DFT results

When a Ge-on-Be substitution in bromellite (beryllium oxide) (charge state +2, free-carrier scattering neglected, defect concentration 1 × 10²⁰ cm⁻³, directionally averaged) is calculated with r2SCAN + T-matrix and Boltzmann transport (remark: this method missed its lab check on dopants that give free carriers; the defect's scattering is probably a little low), the lattice thermal conductivity at 200 K is 191 W/(m K), the lattice thermal conductivity at 400 K is 122 W/(m K) and the lattice thermal conductivity at 600 K is 88.8 W/(m K).
When the etch step (*Ge)GeBr3 → *GeBr + GeBr2(g) (GeBr2 leaving; once the site has reacted with 2 Br2) on Ge(100)-2×1 with the dangling bond of every dimer atom saturated by one Br (simulation cell of 1.28 nm²) is calculated with r2SCAN+rVV10 (remark: this method missed its lab check on barriers; includes the strain of a crowded layer), the activation barrier is 0.33 eV.
We ran r²SCAN on hydrogen interstitial at an a-type edge dislocation threading along [0001] in SiC (silicon carbide) in P63mc, No. 186 (4H form, slip vector 1/3⟨11-20⟩ on (1-100), line sense along [0001], best core structure found by energy, defect repeat distance along the line 10.1 Å) (remark: not checked against measurements) and found that its transition level above the bulk valence band (+1/0, at the core) is 0.79 eV, its transition level above the bulk valence band (0/-1, at the core) is 1.20 eV and its transition level above the bulk valence band (+1/-1, in the bulk) is 1.35 eV.
We ran r2SCAN ΔSCF on a Zn atom (neighbours O at 1.98, 2.04, 2.09 and 2.14 Å; nearest metal Zn at 2.90 Å; 1.67 Å from the defect) at an O vacancy (charge +2; the missing O was bonded to 2 Ga and 1 Zn; nearest metals Zn at 1.7 Å, Ga at 2.6 Å, Ga at 2.8 Å, Ga at 3.6 Å and Ga at 3.7 Å) in low-density amorphous InGaZnO4 (5.24 g/cm³) (remark: not checked against measurements; a learned potential made the glass; includes a lasting rearrangement of the glass; without the cell's charged background, about 0.2 eV higher per unit of positive charge) and found that its core-level Zn 2p binding-energy shift (relative to its element's mean in the defect-free film) is 0.84 eV.
We ran r²SCAN on an In atom (bonded to 6 O; 2.75 Å from the defect) at interstitial H (charge -1; as H on metal; nearest metals In at 1.9 Å, In at 2.0 Å, In at 2.8 Å, In at 2.8 Å and In at 3.3 Å) in amorphous In2O3 (remark: such values missed their lab check, which had only other elements; a learned potential made the glass; usually not the lowest form at this charge) and found that its quadrupole coupling C_Q of ¹¹⁵In is -243 MHz and its field-gradient asymmetry η is 0.31.
When the metal with the most spin at an O vacancy holding one H (charge 0; with one electron trapped on metals) in amorphous Ga-Zn mixed oxide with a molar Ga-to-Zn ratio of 5:1 is calculated with r²SCAN (remark: not checked against measurements; a learned potential made the glass; this method's Ga and In couplings were 30 to 70% too small in two measured radicals; the isotropic part lacks core polarization; such forms are almost never the stable ones; some sites may ionize in a larger cell; some sites aren't minima in HSE06), the isotropic ⁶⁹Ga hyperfine coupling (mean over 21 sites where that is Ga) is 2226 MHz, the isotropic ⁶⁹Ga hyperfine coupling (lowest of 21 sites where that is Ga) is 959 MHz, the isotropic ⁶⁹Ga hyperfine coupling (highest of 21 sites where that is Ga) is 4788 MHz, the scatter (1σ) of the isotropic ⁶⁹Ga hyperfine coupling (over 21 sites where that is Ga) is 1128 MHz, the isotropic ⁶⁹Ga hyperfine coupling (mean over the 13 sites where it's bonded to 3 O) is 2181 MHz and the isotropic ⁶⁹Ga hyperfine coupling (mean over the 4 sites where it's bonded to 3 O and 1 H) is 2166 MHz.
We ran r²SCAN on interfacial P in the Rh(111)/SiO2(0001) coincidence interface (crystalline SiO2, α-quartz structure, O-terminated) (area per solute 0.81 nm², supercell with 13:4 surface cells, rotation angle 13.9°, in-plane strains in SiO2 of -1.5% and -1.5%) (remark: not checked against measurements; an idealized interface, with no sites tried inside the SiO2; a lower, rearranged form isn't counted) and found that its segregation energy from a substitutional site in bulk Rh (negative if bound) (most stable site) is -1.44 eV.
We ran transition-state theory on PBE0-D3(BJ) on the gas-phase reaction InMe2(OiPr) + H2O → InMe2(OH) + iPrOH (remark: not checked against measurements; the saddle lies below the separated products; the reactants first form a complex; the barrier from the reactants' complex may be much higher; at the collision or kT/h limit) and found that its log10 of the rate per molecule in s⁻¹ under 100 Pa of the co-reactant (300 °C) is 6.9.
We ran HSE06 on r2SCAN+rVV10 geometries on zinc blende AlN with Ge on 18.8% of the cation sites and compensating vacancies on 6.25% of the cation sites (stress-free, one quasi-random Al36Ge9N48 cell) (remark: this method missed its lab check) and found that its calculated band gap (counting any defect levels) is 2.92 eV.
When one H2O molecule in amorphous SiCN:H with a hydrogen content of 21 at.% (simulation cell Si46N32C26H28) (TS structure at one cell's bottleneck, ring: 9 Si, 4 C, 5 N, center to nearest atom of undisturbed glass: 1.42 Å, shortest contact: H–H 1.71 Å) is calculated with r2SCAN+rVV10 (remark: the glass is a bond-switching model; for the intact gas, which may also react with the glass), the harmonic wavenumber of the guest with the glass held still (highest mode) is 3820 cm-1, the harmonic wavenumber of the guest with the glass held still (2nd highest mode) is 3710 cm-1, the harmonic wavenumber of the guest with the glass held still (3rd highest mode) is 1580 cm-1, the harmonic wavenumber of the guest with the glass held still (4th highest mode) is 500 cm-1, the harmonic wavenumber of the guest with the glass held still (5th highest mode) is 480 cm-1 and the harmonic wavenumber of the guest with the glass held still (6th highest mode) is 370 cm-1.
We ran r²SCAN on Pd at the Σ11 (113)[1-10] symmetric tilt grain boundary in fcc Cu (one solute atom per 0.85 nm²) (remark: only its sign was checked against measurements) and found that its Rice-Wang change in the work of separation per solute atom (negative if embrittling) (solute left where the cleavage finds it) is 0.05 eV and its change in the work of separation per area (solute left where the cleavage finds it) is 0.01 J/m².
We ran r2SCAN+rVV10 on the reaction Ru(tmm)(CO)3 → Ru(tmm)(CO)2* + CO* (Ru(tmm)(CO)3 = tricarbonyl(trimethylenemethane)ruthenium) at a full inhibitor layer of pyridine (bound by pyridine → C5H4N* + ½ H2; 4.7 per nm²) on clean (110) facet of W (A = 1.48 nm² per cell) (remark: an unconfirmed saddle; the inhibitors move aside, over an unknown barrier) and found that its reacting Ru-C distance at the transition state is 2.91 Å and its reacting C-W distance at the transition state is 4.29 Å.
When the reaction AlH3(N(CH3)3)* → AlH2(N(CH3)3)* + H* on Al/Ni-terminated NiAl(110) precovered with 1.2 acac per nm² (1.64 nm² cell, acac: acetylacetonate) is calculated with RPBE//rev-vdW-DF2, the activation barrier from the adsorbed reactant is 0.19 eV and the energy of the transition state relative to the gas-phase reactant is -0.72 eV.
When one CH4 molecule in glassy phosphosilicate network of composition Si32P4O74 with 0.125 P atoms per Si (single-cell bottleneck, center-to-nearest-atom distance 2.82 Å in the pristine glass, closest approach 2.44 Å between H and O, evaluated at the transition state) is calculated with r2SCAN+rVV10 (remark: the glass is a bond-switching model; bonds of the glass change; the gas only turns or shifts at the saddle; counted from a lower form of the glass; one of the path's saddles is unconfirmed, so the barrier may be too low), the harmonic wavenumber of the guest with the glass held still (highest mode) is 3190 cm-1, the harmonic wavenumber of the guest with the glass held still (2nd highest mode) is 3180 cm-1, the harmonic wavenumber of the guest with the glass held still (3rd highest mode) is 3170 cm-1, the harmonic wavenumber of the guest with the glass held still (4th highest mode) is 3050 cm-1, the harmonic wavenumber of the guest with the glass held still (5th highest mode) is 1560 cm-1 and the harmonic wavenumber of the guest with the glass held still (6th highest mode) is 1550 cm-1.
We ran rev-vdW-DF2 on CH3(ads) on HfN(100), mixed Hf–N termination (in-plane cell area 1.03 nm²) (remark: the surface itself rearranges; a forced packing, past saturation; the program warned about an electronic state) and found that its work function (12.7 per nm²) is 4.40 eV and its mean Bader charge per adsorbate (12.7 per nm²) is -0.46 e.
We ran RPBE//r2SCAN+rVV10 on the etch reaction MgCl2(s) + CO(g) → MgCl2(CO)(g) of MgCl2(s) in R-3m (remark: only r2SCAN+rVV10 has a lab check's verdict) and found that its overall reaction energy per atom removed is 1.21 eV.